Formula; Space group; Case; Theory; Remark; Result
MgO; Fm-3m; Ga on Mg's site next to N on O's site, charge +1, spin 1/2, about C2v symmetry, nucleus: Ga with 1 N at 1.99 Å and 5 O at 2.02 to 2.06 Å, part of the defect, 1.99 Å from the atom with the most spin; DD-PBE0 on HSE06 geometries; -; "⁶⁹Ga nuclear quadrupole coupling eQV_zz/h -23.6 MHz; spin density integrated over the atom's Voronoi cell -0.006 electrons"
Si(111), with one CH3 on each top Si atom; -; "surface C atom (bonded to 3 H, and to N of the adsorbate; 2.3 Å above the adsorbate-free surface's top heavy atom) beside reacted N2O (turned into CH3N2O (with CH3 from the slab, on Si)), coverage 0.87 per nm²"; HSE06 ΔSCF on r2SCAN+rVV10 geometries; other products may be lower; C 1s binding energy (referenced to the vacuum level of the adsorbate-free surface, calibrated to one measured line) 290.32 eV
the aqueous cleavage of the Si-O bond of Si(OSiH3)3-OH (a cluster model of SiO2) by water (helped by NH3); -; 3 further explicit waters, etchant at 1 mol/L, associative path; PBE0-D3(BJ)/SMD//B3LYP-D4; "this method missed its lab check; the change with temperature is unreliable"; per-bond log10 TST rate (rate in s⁻¹) for 1 M etchant at T = 80 °C 1.5
adsorbate-free Ta(110); -; "O atom (bonded to 3 Ta of the surface; one of 3 alike) of reacted O3 (split into 3 × O (on Ta)), adsorption density 0.81 nm⁻²"; RPBE ΔSCF on r2SCAN+rVV10 geometries; other products may be lower; O 1s binding energy (referenced to the Fermi level, calibrated to one measured line) 530.57 eV
amorphous multicomponent oxide with In, Ga and Zn cations in a mole ratio of 5:1:6; -; "O atom (bonded to 1 In and 2 Zn; 2.74 Å from the defect) at an O vacancy holding one H (charge -1; as H on metal; the missing O was bonded to 4 In; nearest metals In at 1.5 Å, In at 2.1 Å, In at 2.2 Å, In at 2.5 Å and Zn at 3.7 Å)"; LAK on r2SCAN geometries; "such values missed their lab check; a learned potential made the glass; it may ionize in a larger cell; metals trap two of the electrons, and in HSE06 such forms are almost never as stable as charge +1"; ¹⁷O quadrupolar coupling constant C_Q -5.82 MHz
amorphous In-Ga-Zn oxide (In:Ga:Zn = 2:1:2); -; "O atom (bonded to 1 In, 1 Ga and 2 Zn; 3.06 Å from the defect) at an O vacancy (charge 0; the missing O was bonded to 2 In and 1 Ga; nearest metals In at 1.5 Å, In at 2.0 Å, Ga at 2.1 Å, Ga at 3.2 Å and Zn at 3.4 Å)"; r2SCAN meta-GGA; "not checked against measurements; a learned potential made the glass; with the core hole its sign may differ"; "initial-state chemical shift of the O 1s binding energy from its mean in the defect-free film 0.20 eV; O 1s binding energy shift without final-state effects, relative to the same atom in the absence of the defect 0.23 eV"
the aqueous cleavage of the Si-O bond of Si(CH3)F2-OSiH3 (a cluster model of a low-k organosilicate) by OH⁻; -; 3 further explicit waters, etchant at 1 mol/L, associative path; ωB97M-V/C-PCM//B3LYP-D4; "this method missed its lab check; the change with temperature is unreliable"; per-bond log10 TST rate (rate in s⁻¹) for 1 M etchant at T = 80 °C 4.7
clean Si(001)-2×1, with its top layer of P; -; neutral Sb atom on Si's site, 2.36 nm² cell; HSE06-D3(BJ)//r2SCAN+rVV10; "a carrier lies partly on the slab's underside; includes a rearrangement of the surface; its electronic state is in doubt; its k-points omit Γ, so the gap may be too wide"; "computed gap of the thin slab with its surface states (with Sb in the third atomic layer (under a dimer row)) 0.14 eV; highest occupied level of the slab (with Sb in the third atomic layer (under a dimer row), relative to vacuum) -4.63 eV; lowest unoccupied level of the slab (with Sb in the third atomic layer (under a dimer row), relative to vacuum) -4.49 eV"
the reaction Pt(MeCp)(CH3)3(g) + 18 N2O(g) → Pt(s) + 9 CO2(g) + 8 H2(g) + 18 N2(g); -; -; CCSD(T) with measured sublimation enthalpies; -; heat of reaction at 298 K (ΔH) -54.56 eV
amorphous multicomponent oxide with In, Ga and Zn cations in a mole ratio of 1:3:6; -; "Ga atom (bonded to 4 O; 3.25 Å from the defect) at an O vacancy (charge +2; the missing O was bonded to 2 Ga and 2 Zn; nearest metals Zn at 2.1 Å, Ga at 2.5 Å, Zn at 2.5 Å, Ga at 3.3 Å and Ga at 3.3 Å)"; r2SCAN meta-GGA; "not checked against measurements; a learned potential made the glass; includes a lasting rearrangement of the glass; without the cell's charged background, about 0.2 eV higher per unit of positive charge; with the core hole its sign may differ"; "initial-state chemical shift of the Ga 1s binding energy from its mean in the defect-free film -0.07 eV; Ga 1s binding energy shift without final-state effects, relative to the same atom in the absence of the defect -0.23 eV"
reactant complex of the gas-phase abstraction Rh(C2H4)2(acac) + O → Rh(CH3C(O)CHC(CH2)O)(C2H4)2 + OH; -; "triplet; acac: acetylacetonate"; ωB97X-D3(BJ); -; "S − ΣS(free reactants) at 298 K, 1 bar -113.3 J/(mol K); Rh–O distance for the extra bond between the two reactants 2.05 Å; order of the additional rhodium-oxygen bond between the two reacting species from Mayer analysis 0.84; Hirshfeld partial charge summed over the first reactant's atoms 0.32 e; integrated spin density on the atoms of reactant 1 0.77"
4H-SiC; -; Si-site La, 1×10²⁰ neutral defects per cm³ on Si k sites of the 4H polytype, 1 unpaired electron each, orientationally averaged; HSE06 (partly with r2SCAN force constants) + T-matrix and Boltzmann transport; "the same calculation in r2SCAN missed its lab check; leaves out scattering by the defect's spin or reorientation; from a small supercell, whose images affect the defect strongly; the force constants are rough"; "lattice thermal conductivity at 300 K with a boundary scattering length of 20 nm 25.1 W/m·K; lattice thermal conductivity at 300 K with a boundary scattering length of 100 nm 52.3 W/m·K; lattice thermal conductivity at 300 K with a boundary scattering length of 1000 nm 78.5 W/m·K"